DFT results

crystal, symmetry, system, theory, remark, result
surface reaction CH3CHC(O)CHCCC(ads) + O(ads) → CH2CHC(O)CHCCC(ads) + OH(ads) on Ir(211), -, -, r2SCAN+rVV10//rev-vdW-DF2, the same calculation in rev-vdW-DF2 missed its lab check, activation barrier from reactants adsorbed at infinite separation 2.09 eV
amorphous SiO2 with 4.1 OH per nm², -, "HfI4 adsorbed on a full inhibitor layer of bis(dimethylamino)dimethylsilane (bound by SiMe2(NMe2)2 + H* → SiC4H12N* + C2H7N; 2.1 per nm²), less one molecule per cell,, 1.45 nm² cell", transition-state theory on HSE06-D3(BJ)//r2SCAN+rVV10, not checked against measurements; one patch of a glass that a learned potential made; the reference layer relaxed to a lower form; the slab has a lower form; with estimated vibrations, Arrhenius E_a for molecular desorption at 250 °C 1.17 eV; log10(k_des/s⁻¹) for molecular desorption at 150 °C 4.5; log10(k_des/s⁻¹) for molecular desorption at 250 °C 7.2; log10(k_des/s⁻¹) for molecular desorption at 350 °C 9.0
F/a-Al2O3 at 7.2 F atoms nm⁻², -, -, r2SCAN on r2SCAN+rVV10 geometries, "one small patch, and a learned potential made the glass; the surface is metastable, as it has a lower form", "electronic relative permittivity at the centre of a thin slab, normal to its plane 2.7"
"(La, Al) co-substituted perovskite SrTiO3 (1 La on Sr sites and 1 Al on Ti sites per 4 formula units)", -, "lowest-energy arrangement identified, (001) epitaxial film, biaxial misfit strain -3%, P2, a_pc ≤ b_pc", DFT-PBEsol, the same calculation in r2SCAN+rVV10 missed its lab check; for one orientation of the dopants; r2SCAN+rVV10 missed a lab check of how strain shifts anatase's soft mode; omits the quantum motion that keeps real SrTiO3 non-polar, soft TO mode frequency for E ∥ a 188 cm⁻¹; wavenumber of the soft transverse optical phonon polarised along b 155 cm⁻¹; frequency of the soft mode polarized along c 100 cm⁻¹; relative weight of the soft mode in the phonon part of the permittivity (E ∥ a) 0.40; ratio of the soft-mode dielectric strength to the ionic permittivity along b 0.20; soft-mode dielectric strength normalised to the sum over all polar phonons (E ∥ c) 0.66
"aqueous cleavage of the Si-H bond of Si(OH)-H on an edge of a ten-atom cage cut from silicon and capped with H, as on a (100) face (a cluster model of silicon) by F⁻", -, "extra explicit waters: 3, etchant: 1 M, mechanism: associative", ωB97M-V/C-PCM//B3LYP-D4, this method missed its lab check; the change with temperature is unreliable, base-10 logarithm of the per-bond Eyring rate in s⁻¹ at 80 °C and an etchant concentration of 1 mol L⁻¹ -0.8
Cu_2 on unpassivated Ge(100) p(2×2) (buckled-dimer reconstruction), -, lowest-energy flat-lying configuration, r2SCAN+rVV10, an atom lies within the surface, "r_min(Cu-Cu) within the cluster 2.69 Å; distance to the nearest surface Ge atom 2.40 Å; net Bader charge of the cluster 0.10 e; μ_spin(cluster), Hirshfeld 0.0 μ_B; cluster adhesion energy referenced to the unrelaxed gas-phase cluster in its supported shape (positive means bound) 5.24 eV"
gas-phase DEA channel SnCl2(thf) + e⁻ → Cl⁻ + SnCl(thf), -, thf: tetrahydrofuran, ωB97M-V//ωB97X-D3(BJ), not checked against measurements, thermochemical threshold at 0 K 0.56 eV
Σ37 (750)[001] symmetric tilt grain boundary in bcc W, -, -, DFT (r2SCAN), this method missed its lab check, "specific grain boundary energy 2.321 J/m²; excess volume divided by interface area, δV 0.21 Å"
monoclinic hafnium oxide, "P2_1/c, #14", "Re atom occupying a Hf lattice site, most stable geometry for each charge state", DFT (r2SCAN), the supercell may bias an open shell's anisotropy; not checked against measurements, "min eig(P_ij), elastic dipole tensor, q = +1, E_F − E_VBM = 0 (positive for expansion) -9.1 eV; intermediate principal double-force moment of the defect (elastic dipole, positive = expansive), charge +1, Fermi level at the top of the valence band -6.5 eV; most positive principal value of the elastic dipole tensor for charge state +1, Fermi level pinned at the VBM (positive for an expansive defect) -4.5 eV"
bare TiN(100), -, "reaction HexSH → C6H13S* + H* (by S-H scission, with the H going to the surface's N; HexSH = hexanethiol), 1.16 nm² cell, gas at 10 Pa", transition-state theory on rev-vdW-DF2//r2SCAN+rVV10, "this method missed its lab check on sticking probabilities; crowded by its periodic images; the product can fall back, so it assumes a further step that takes 1 s", "log10 of net reaction events per site per second at 150 °C, disregarding competing reactions -2.2; log10 of net reaction events per site per second at 250 °C, disregarding competing reactions -4.6; log10 of net reaction events per site per second at 350 °C, disregarding competing reactions -6.3; log10 of net reaction events per site per second at 450 °C, disregarding competing reactions -7.4"
SiHCH3 adsorbed on Si-terminated MnP-type RhSi(011) (axes b < a < c), -, -, rev-vdW-DF2, -, "d(Si_ads–Rh_surf), shortest 2.38 Å; C–H bond distance in the adsorbate 1.10 Å; C–Si bond distance in the adsorbate 1.88 Å; Si–H bond distance in the adsorbate 1.51 Å"
gaseous PtOF⁻, -, "triplet, anion of: fluorooxoplatinum", PBE0-D3(BJ)//ωB97X-D3(BJ), "the singlet is spin-contaminated, so the true gap is probably about twice this", "singlet–triplet splitting ΔE_ST (singlet minus triplet, no ZPE) 0.32 eV"